First-principles data

Measurements on C (Fd-3m) find a bulk modulus of 420 GPa (diamond, single crystal). With GGA-PBEsol, we obtain for diamond (carbon) a bulk modulus B<sub>0</sub> of 451 GPa. With GGA-PBEsol, we obtain for GaAlSb<sub>2</sub> in #115 a bulk modulus B<sub>0</sub> of 53 GPa.